amorphous InGaZnO4, O atom (bonded to 2 In, 1 Ga and 1 Zn; 3.01 Å from the defect) at interstitial H (charge -1; as a hydroxyl; nearest metals Zn at 2.3 Å, Ga at 2.4 Å, Zn at 2.6 Å, Ga at 2.7 Å and Zn at 2.7 Å) / r²SCAN (remark: not checked against measurements; a learned potential made the glass; the structure isn't a minimum in HSE06; it may ionize in a larger cell; metals trap two of the electrons, and in HSE06 such forms are almost never as stable as charge +1; includes a lasting rearrangement of the glass; without the cell's charged background, about 0.2 eV higher per unit of positive charge; with the core hole its sign may differ) / initial-state ΔBE(O 1s) vs. the O mean in the defect-free film: 0.46 eV / initial-state oxygen 1s core-electron binding energy minus that of the same atom without the defect: -0.28 eV